Calculated properties

| compound | system | theory | remark | Arrhenius Ea for molecular desorption at 250 °C [eV] | decadic logarithm of the molecular desorption rate constant in s⁻¹ at 150 °C | decadic logarithm of the molecular desorption rate constant in s⁻¹ at 250 °C | decadic logarithm of the molecular desorption rate constant in s⁻¹ at 350 °C | decadic logarithm of the molecular desorption rate constant in s⁻¹ at 450 °C |
|---|---|---|---|---|---|---|---|---|
| amorphous HfO2 with 6.7×10¹⁴ OH/cm² | trimethylgallium adsorbed, 1.19 nm² periodic slab model | transition-state theory on rev-vdW-DF2//r²SCAN+rVV10 | not checked against measurements; one patch of a glass that a learned potential made | 0.78 | 8.7 | 10.5 | 11.7 | 12.5 |